DFT results

amorphous In-Ga-Zn-O (In:Ga:Zn = 1:1:2), Zn atom (bonded to 4 O; 3.76 Å from the defect) at an O vacancy with one H 2.1 Å away (charge -1; as H on metal; the missing O was bonded to 2 Ga and 1 Zn; the metals nearest to the vacant site are Ga at 1.4 Å, Ga at 1.4 Å, Zn at 2.1 Å, In at 3.1 Å and Zn at 3.1 Å); LAK on r²SCAN geometries (remark: such values missed their lab check; a learned potential made the glass; metals trap two of the electrons, and in HSE06 such forms are almost never as stable as charge +1); zinc-67 quadrupolar coupling C_Q -11.0 MHz
InAl3As4 (P-43m), Si in an interstitial position, ordered alloy, under the most favorable growth conditions for the defect, Δμ_Si = 0 eV relative to the elemental phase; r²SCAN with HSE06 band edges (remark: a lower state may be missing; the guest may have taken a host atom's site; an unsure finite-size correction; not checked against measurements); energy of formation for net charge +4 with the electron chemical potential at the VBM 1.23 eV
aluminium nitride (AlN), Ge-vacancy pair (Ge_Al–V_Al), charge +1, spin 3/2, about Cs symmetry, nucleus: Al with 4 N at 1.87 to 1.88 Å, 1.88 Å from the atom with the most spin, mean of 2 alike; PBEsol on HSE06 geometries (remark: the isotropic part lacks core polarization); a_iso(²⁷Al) -7.97 MHz; ²⁷Al dipolar hyperfine coupling b (A∥ = a_iso + 2b) 0.38 MHz
Rh in place of one Cu atom 3.7 Å below the Cu(110) surface; rev-vdW-DF2 (remark: this method missed its lab check on pure metals); substitution energy of Rh for Cu relative to bulk Rh and bulk Cu -0.05 eV
substrate-free graphene, one impact of a neutral 50 eV Ar atom, θ = 0°, trajectory passing 1.10 Å from one outermost C and 1.11 Å from a second outermost C, substrate at 0 K; PBEsol on r²SCAN geometries (remark: not checked against measurements; a longer run might end differently; one trajectory, not a mean); lasting change in total energy on going from the undisturbed target and free incident particle to the relaxed target plus any departed particles at rest 8.13 eV
boron nitride (BN) (F-43m), Be-H pair (Be_B–H_i), charge 0, atom: N with 3 B at 1.53 to 1.54 Å and 1 Be at 1.56 Å, 1.6 Å from the defect; r²SCAN ΔSCF (remark: such values missed their lab check); N 1s core-level binding energy shift from the defect-free crystal -0.70 eV; initial-state component of the nitrogen 1s XPS chemical shift, referenced to the defect-free host -0.87 eV; core-hole screening component of the nitrogen 1s XPS chemical shift vs. the defect-free crystal 0.17 eV
reaction Ru(acac)2(CO)2(g) + 25/3 O3(g) → Ru(s) + 12 CO2(g) + 7 H2O(g), acac: acetylacetonate; optB88-vdW//rev-vdW-DF2 (remark: this method missed its lab check, putting depositions too far uphill); electronic contribution to the reaction energy -62.31 eV; reaction Gibbs energy at 200 °C with all gaseous species at partial pressures of 1 bar -68.41 eV; reaction Gibbs energy at 300 °C with all gaseous species at partial pressures of 1 bar -69.72 eV; reaction Gibbs energy at 400 °C with all gaseous species at partial pressures of 1 bar -71.01 eV
zinc blende SiGe, Sn-H pair (Sn_Ge–H_i), an ordered alloy, charge 0, spin 1/2, about C3v symmetry, nucleus: Si with 3 Ge at 2.39 to 2.40 Å and 1 Sn at 2.55 Å, 2.55 Å from the atom with the most spin, mean of 3 alike; PBEsol on HSE06 geometries (remark: this charge is never the stable one; sensitive to the k-mesh; rough, as it's sensitive to the k-mesh; the isotropic part lacks core polarization); isotropic HFCC of ²⁹Si -2.77 MHz; anisotropic ²⁹Si hyperfine constant b (A∥ = a + 2b) -2.50 MHz